We ran DFT (PBEsol) on zinc rhodium oxide spinel and found that its calculated Eg (direct) is 0.854 eV. Experimentally, it has a band gap of 2.1 eV (normal spinel, approximate value, ligand-field gap). When a sheet of PtSe2 is calculated with DFT (PBEsol), the calculated Eg (direct) is 1.542 eV. We ran GFN1-xTB (tight binding) on SnSi₅Ge₆ [No. 5] (-1% equibiaxial strain in (010)) and found that its calculated Eg (direct) is 0.456 eV. We ran hybrid DFT (HSE06) on YSi₂NbO₈ [No. 119] and found that its calculated Eg (direct) is 4.250 eV. We ran HSE06+D3(BJ)-ATM on VNbO₅ [No. 8] (-1.2% equibiaxial strain in (001)) and found that its calculated Eg (direct) is 3.665 eV. When Ga₃PAs₂ [No. 44] ([001] axis strained uniaxially by -2.25%) is calculated with PW91, the calculated Eg (direct) is 0.504 eV. We ran DFT-LDA on potassium hexabromotellurate [No. 225] (at a pressure of 2 GPa) and found that its calculated Eg (direct) is 1.887 eV. When Ti₂ZrHfO₈ [No. 44] is calculated with DFT (PBE), the calculated Eg (direct) is 2.491 eV.